PBE0-D3(BJ)//ωB97X-D3(BJ) run on product complex of the gas-phase reaction Ru(cyclo[CHCHCHCHN])(EtCp) + Si(O)(OSiH3)3 → Ru(cyclo[C(CHCH3)CHCHCHCH])(cyclo[CHCHCHCHN]) + Si(OH)(OSiH3)3, doublet; second reactant: a molecular model of a non-bridging oxygen, which is an Si-O radical; surface modeled: silica (remark: not checked against measurements) finished: enthalpy minus the summed enthalpies of the isolated reactants, all at 298 K = -197.8 kJ mol⁻¹
rev-vdW-DF2 run on the reaction EtCpH* → (EtCp)* + H* on Ir(100), EtCpH: 1-ethylcyclopentadiene (remark: this method missed its lab check) finished: reaction barrier measured from the adsorbed reactant = 0.33 eV, apparent activation energy relative to the gas-phase reactant = -2.81 eV
r²SCAN run on F-for-O substitution in amorphous In-Ga oxide with 3 In to every 1 Ga, O site, first coordination shell in the undefected structure: 2 Ga (1.81, 1.99 Å) + 1 In (2.10 Å) (remark: a learned potential made the glass; not checked against measurements; one site in one model) finished: Fermi level, counted upwards from the conduction band minimum, at which the ion takes two electrons and parts into a neutral O vacancy and a distant ion (charge +1) = 0.96 eV
r²SCAN run on hexagonal La2O3 [P-3m1], Co on La's site, net spin 6 μB at charge +2 and 5 μB at charge +1 (remark: the same atoms are lower as another defect; the spin is unsure; one charge would lose its carrier to a band; the host itself traps this carrier about as well; this method missed its lab check) finished: (1+/2+) defect level above the top of the valence band = -0.04 eV, (1+/2+) defect level below the bottom of the conduction band = 4.26 eV
RPBE//rev-vdW-DF2 run on reaction chd* → cyclo[CH2CHCHCHCHCH]* + H* on Mo(110) precovered with 2.3 acac per nm², 1.75 nm² cell, acac: acetylacetonate, chd: 1,3-cyclohexadiene (remark: the layer has a lower arrangement that the search missed; the reactant is unbound in this method, so this means little) finished: reaction barrier measured from the adsorbed reactant = 0.38 eV
DD-r2SCAN run on MgO (magnesia), vanadium at the magnesium position, ground-state structure at each charge state q (remark: not checked against measurements) finished: (0/1+) defect level above the top of the valence band = 4.62 eV, ∂(ε(+1/0) − E_VBM)/∂P = 10 meV/GPa, pressure coefficient of EC − ε(+1/0) = 55 meV/GPa
harmonic transition-state theory on rev-vdW-DF2 run on *Rh(CH2CHCH2)3 → *Rh(CH2CHCH2)2(CH2CHCH) + *H over Rh(100) (remark: this method missed its lab check on barriers; a bond is so stretched that an adsorbate may be little more than its pieces; it probably has a faster way to split) finished: lg(k_fwd/s⁻¹) at 200 °C = 11.5, lg(k_fwd/s⁻¹) at 300 °C = 11.8, lg(k_fwd/s⁻¹) at 400 °C = 12.0, log10 of the reverse rate constant in s⁻¹ at 300 °C, per site at unit coverages = 6.3
RPBE ΔSCF on r2SCAN+rVV10 geometries run on clean Ru(0001) surface, C atom (bonded to O and Co, and to 2 Ru of the surface) of intact adsorbed Co(CO)3(NO), surface concentration Γ = 0.99 nm⁻² (remark: its lab check passed, but had no case like this; partly dissociated, with a bond stretched by over 18%) finished: C 1s binding energy (referenced to the Fermi level, calibrated to one measured line) = 285.37 eV
r2SCAN+rVV10 run on tetragonal GaAlSb2 [P-4m2], ruthenium at an interstitial site (Ru_i), alloy with an ordered atomic arrangement finished: QTAIM charge of the Ru atom with the defect in the +2 charge state = -0.31 e, QTAIM charge of the Ru atom with the defect in the +1 charge state = -0.38 e, QTAIM charge of the Ru atom with the defect in the 0 charge state = -0.42 e
rev-vdW-DF2 run on reaction H2* + Cl* → HCl* + H* on Al-terminated γ-TiAl(110) precovered with 11.0 Cl per nm², surface cell area 1.37 nm² (remark: the layer has a lower arrangement that the search missed; the barrier may be too high, as the path starts above the reactants' lowest state; the surface itself rearranges; the layer rearranges into a lower form than its reference; may include a further rebuilding of the surface; the layer is metastable) finished: stretched H–H distance of the dissociating bond in the transition state = 1.44 angstrom, H-Cl separation at the saddle point for the nascent bond = 1.36 angstrom, ν_imag of the transition state (magnitude, slab frozen) = 141 cm^-1, transition-state net Bader charge of the adsorbate = -0.83 e, zero-point energy correction to the forward activation energy = 0.04 eV
ωB97X-D3(BJ) run on gaseous MoH(NHSi(OSiH3)3)(cyclo[CH2CHCHCHCHCHCH])(CO)2 (remark: a species has a lower, rearranged form) finished: dipole moment μ = 5.41 D
HSE06 run on Si (silicon), zinc–aluminum defect pair (ZnSi–AlSi), ground-state structure at each charge state q finished: relaxation volume ΔV_rel of the 0 charge state = 9.5 Å^3, minimum dE_f/dε over defect orientations for biaxial tensile strain in the (001) plane, charge state 0 = -101 meV/%, upper bound over defect orientations of the formation energy change per unit tensile biaxial strain in the (001) plane, defect charge 0 = -59 meV/%, lowest slope of formation energy vs. tensile strain among defect orientations, uniaxial stress along [110], charge 0 = -112 meV/%, strain derivative of the defect formation energy for uniaxial stress along [110] (tensile strain positive), charge state 0, maximum over defect orientations = 17 meV/%
BEEF-vdW on rescaled rev-vdW-DF2 geometries run on outward diffusion of P at the Al/Sc-terminated Al3Sc(111) surface, 1.1 P atoms/nm², from its most stable site up to 2.15 Å deep to that on the surface (remark: not checked against measurements; a host atom moved far off its site; metastable, as a structure with a displaced host atom lies over 1 eV lower; the saddle leads to a state with a displaced host atom) finished: overall activation barrier Ea (not ZPE-corrected) = 0.09 eV
HISS run on As dangling bond (backed by two Ga and one As) with added OH near the interface of Al2O3 on As-terminated GaAs(001), GaAs side of interface 2 with Al2O3 (lower GaAs(001) face, As-terminated), distance 1.2 Å (remark: one site in one model; shallow levels aren't counted; a lower structure may be missing; the passivant also bonds to other atoms; the passivant doesn't stay bonded at the defect; the defect moves or rebonds away from this site; its depth differs with its charge) finished: q(EF = E_VBM), GaAs = 0.00 e, charge state with the lowest formation energy for EF at the CBM of GaAs = -2 e
r2SCAN+rVV10 run on aminated monoclinic HfO2(001), with 3.8 bridging NH2 and 3.8 bridging OH per nm², Cl atom (bonded to Mo, and to Hf of the surface; accepting an H bond from N) of intact adsorbed MoO2Cl2, coverage 0.95 per nm² (remark: the surface is metastable, as it has a lower form) finished: Cl-Mo bond distance = 2.63 angstrom, d(Cl–Hf_surf) = 2.72 angstrom, H···A distance as acceptor A in N–H···A = 2.44 angstrom, vertical distance above the highest heavy atom of the adsorbate-free surface = 1.2 angstrom
HSE06 run on baddeleyite (zirconium dioxide), vacancy–chlorine defect pair (VO–ClO), charge +2, spin 1/2, on the O site with 3 Zr at a mean 2.09 Å and the O site with 3 Zr at a mean 2.09 Å, about C1 symmetry, nucleus: Zr with 6 O at 2.03 to 2.29 Å and 1 Cl at 2.55 Å, 6.07 Å from the atom with the most spin (remark: hardly checked against measurements for such a metal; much of the isotropic part may be the PAW potential's error; the isotropic part is numerically unsure by about 3 MHz; the orbital term is left out, and may be large; the isotropic part lacks core polarization) finished: ⁹¹Zr principal hyperfine coupling constant of smallest magnitude = -10.2 MHz, ⁹¹Zr hyperfine interaction tensor eigenvalue of second-largest magnitude = -10.4 MHz, zirconium-91 principal hyperfine coupling (largest in magnitude) = -15.0 MHz